Simulation summary

* wurtzite GaN, manganese–lithium complex (Mn_Ga–Li_i), charge 0, spin 5/2, about Cs symmetry, nucleus: Ga with 4 N at 1.92 to 1.96 Å, 3.18 Å from the atom with the most spin, mean of 2 alike: PBEsol on HSE06 geometries (remark: the isotropic part lacks core polarization) gallium-69 contact hyperfine constant 9.61 MHz, dipolar hyperfine coupling T(⁶⁹Ga) (A∥ = A_iso + 2T) 0.55 MHz
* β-Ga2O3 [No. 12], lithium–vacancy complex (Li_Ga–v_O), charge +1, spin 1/2, on the Ga site with 4 O at a mean 1.84 Å and the O site with 3 Ga at a mean 1.91 Å, about C1 symmetry, nucleus: Ga with 4 O at 1.83 to 1.86 Å, 3.34 Å from the atom with the most spin: DD-PBE0 on HSE06 geometries (remark: the isotropic part lacks core polarization) gallium-69 contact hyperfine constant -15.9 MHz, dipolar hyperfine coupling T(⁶⁹Ga) (A∥ = A_iso + 2T) 0.46 MHz